Computed values

DFT-r2SCAN run on Ra2YIrO6 (space group Fm-3m) finished: highest ν_NQR(O) = 1.38 MHz
DFT-r2SCAN run on Mg2Pd3Pt (space group Cmmm) finished: plasma frequency = 5.08 eV, Fermi velocity v_F (rms) = 6.02 ×10⁵ m/s, bulk resistivity × electron mean free path = 12.7 ×10⁻¹⁶ Ω m², plasma frequency along the direction where it is lowest = 4.26 eV, plasma frequency along the direction where it is highest = 5.81 eV, resistivity–mean free path product along the best axis = 10.4 ×10⁻¹⁶ Ω m²
DFT-r2SCAN run on Y2MnIr2 (space group Immm) finished: average volume per atom = 20.3 Å3/atom
DFT-r2SCAN run on Hf3Pd12Au (space group P4/mmm) finished: 5d orbital population per Hf atom (occupied states) = 2.7, occupied Hf 5d band center relative to the Fermi level = -3.27 eV, 4d orbital population per Pd atom (occupied states) = 9.3, occupied Pd 4d band center relative to the Fermi level = -2.98 eV, 5d orbital population per Au atom (occupied states) = 9.7, occupied Au 5d band center relative to the Fermi level = -3.86 eV
DFT-r2SCAN run on CoRhAs (space group Pnma) finished: electric field gradient V_zz at As = -5.00 ×10²¹ V/m², electric field gradient asymmetry η at the arsenic nucleus = 0.08, magnitude of e²qQ/h at the As site = 37.6 MHz, highest ν_NQR(As) = 18.8 MHz
DFT-r2SCAN run on Sr2PtAu3Ga4 (space group P-4m2) finished: ρλ figure of merit along the worst transport axis = 35.3 ×10⁻¹⁶ Ω m²
DFT-r2SCAN run on spinel cadmium thioaluminate finished: electron effective mass for density of states calculations = 0.96 mₑ, conduction band effective density of states N_c at 300 K = 2.4e+19 per cm³, CB1–CB2 separation = 0.00 eV, valence-band hole effective mass = 0.86 mₑ, density of states effective mass of holes = 6.2 mₑ, effective density of states in the valence band at 300 K = 3.9e+20 per cm³
DFT-r2SCAN run on Pd5Pt2Zn4 (space group C2/m) finished: ⟨V_Bader⟩(Pd) = 15.8 Å³, ⟨V_Bader⟩(Pt) = 18.0 Å³, ⟨V_Bader⟩(Zn) = 10.9 Å³
DFT-r2SCAN run on ordered Mg0.2Zn0.8 (space group Cmcm) finished: NN Zn–Zn separation = 2.51 Å, Mg–Zn nearest-neighbor distance = 2.82 Å
DFT-r2SCAN run on Ru2RhAl3 (space group P4/mmm) finished: DOS at E_F = 0.61 per eV per atom
DFT-r2SCAN run on potassium lutetium double molybdate (KLuMo2O8) (space group Pbcn) finished: magnitude of e²qQ/h at the Lu site = 1205 MHz, highest ν_NQR(Lu) = 251 MHz, electric field gradient V_zz at Mo = -8.82 ×10²¹ V/m², electric field gradient asymmetry η at the molybdenum nucleus = 0.44, magnitude of e²qQ/h at the Mo site = 4.69 MHz, highest ν_NQR(Mo) = 1.36 MHz
DFT-r2SCAN run on Sc2Pd9Sb (space group P4/mmm) finished: incompressibility = 162 GPa
r²SCAN with spin–orbit coupling run on CaPd(BO3)2 (space group R-3) finished: energy separation of the spin-split valence bands = 0.00 meV, valence-band spin-splitting coefficient α = 0.00 eV Å, conduction band spin-splitting energy = 0.00 meV, conduction-band spin-splitting constant α = 0.00 eV Å
r²SCAN+U run on Mn3O2F6 (space group Pc) finished: ⟨V_Bader⟩(Mn) = 7.3 Å³, ⟨V_Bader⟩(O) = 12.4 Å³, ⟨V_Bader⟩(F) = 13.0 Å³
DFT-r2SCAN run on La4AuO7 (space group C2/m) finished: 5d orbital population per La atom (occupied states) = 1.2, occupied La 5d band center relative to the Fermi level = -4.35 eV, 4f orbital population per La atom (occupied states) = 0.2, occupied La 4f band center relative to the Fermi level = -3.49 eV, 5d orbital population per Au atom (occupied states) = 9.1, occupied Au 5d band center relative to the Fermi level = -5.31 eV
r²SCAN+rVV10 run on La3HfSb5 (space group P6_3/mcm) finished: interband contribution to ε_2 at 0.5 eV = 27, interband contribution to ε_2 at 0.75 eV = 18, interband contribution to ε_2 at 1 eV = 12, interband contribution to ε_2 at 1.25 eV = 15, interband contribution to ε_2 at 1.5 eV = 17, interband contribution to ε_2 at 2 eV = 19
DFT-r2SCAN run on Na2NHSO3 (space group Pccn) finished: CBM effective mass = 0.78 mₑ
r²SCAN shifted to the HSE06 gap run on MgBeB14 (space group Imma) finished: refractive index extrapolated to infinite wavelength = 2.97, high-frequency dielectric constant = 8.81, refractive index at 589 nm = 3.18, birefringence Δn at long wavelengths = 0.054, Δn at 589 nm = 0.077, direct absorption onset at α = 1 μm⁻¹ = 2.51 eV
DFT-r2SCAN run on Ca4MgAu (space group C2/c) finished: electric field gradient V_zz at Mg = -0.60 ×10²¹ V/m², electric field gradient asymmetry η at the magnesium nucleus = 0.15, magnitude of e²qQ/h at the Mg site = 2.89 MHz, highest ν_NQR(Mg) = 0.864 MHz
r²SCAN+rVV10 run on C7H5ClO2Os (space group P2_1/c) finished: H–C nearest-neighbor distance = 1.08 Å, C–O nearest-neighbor distance = 1.15 Å, Os–C nearest-neighbor distance = 1.87 Å, Os–Cl nearest-neighbor distance = 2.41 Å
DFT-HSE06 run on RbCu2P2S6 (space group P-1) finished: calculated smallest direct gap = 0.61 eV
DFT-r2SCAN run on ScPd4Au3 (space group I4/mmm) finished: interband contribution to ε_2 at 3 eV = 13, interband contribution to ε_2 at 5 eV = 5.9
r²SCAN shifted to the HSE06 gap run on Zn2SnF6 (space group P-31m) finished: refractive index extrapolated to infinite wavelength = 1.67, high-frequency dielectric constant = 2.80, refractive index at 589 nm = 1.71, birefringence Δn at long wavelengths = 0.004, Δn at 589 nm = 0.005, Abbe's number = 28
DFT-r2SCAN run on TlGdW2O8 (space group P-3m1) finished: total magnetic moment per atom = 0.58 μB/atom
DFT-HSE06 run on Na2U2O7 (space group C2/m) finished: calculated band gap = 3.63 eV
DFT-r2SCAN run on Li2La2O2TeSe (space group P4mm) finished: ⟨q_Bader⟩(Li) = 0.87 e, ⟨q_Bader⟩(La) = 2.05 e, ⟨q_Bader⟩(O) = -1.35 e, ⟨q_Bader⟩(Te) = -1.53 e, ⟨q_Bader⟩(Se) = -1.60 e
r²SCAN+U run on CuMg14ZnO16 (space group Pmmm) finished: electric field gradient V_zz at Cu = 21.3 ×10²¹ V/m², electric field gradient asymmetry η at the copper nucleus = 0.97, magnitude of e²qQ/h at the Cu site = 113 MHz, highest ν_NQR(Cu) = 64.8 MHz, electric field gradient V_zz at Zn = 3.21 ×10²¹ V/m², electric field gradient asymmetry η at the zinc nucleus = 0.18
DFT-HSE06 run on Sr2PtSbN (space group P4/mmm) finished: calculated band-gap energy (incl. SOC) = 0.00 eV
DFT-r2SCAN run on Pt2AlCrO8 (space group Immm) finished: reflectance at 450 nm = 24 %, reflectance at 550 nm = 21 %, reflectance at 633 nm = 21 %, reflectance at 650 nm = 20 %
r²SCAN+U+rVV10 run on CsPbVI6 (space group P1) finished: CBM effective mass = 11.00 mₑ
DFT-r2SCAN run on barium digermanate (BaGe2O5) (space group Cmce) finished: hole eff. mass (a direction) = 0.98 mₑ, effective mass of holes in the b direction = 8.9 mₑ, hole effective mass along [001] = 28 mₑ
DFT-r2SCAN run on ordered Hf0.8Ti0.2Ru (space group P4/mmm), 99Ru Mössbauer effect finished: mean IS (vs. metallic Ru) = -0.07 mm/s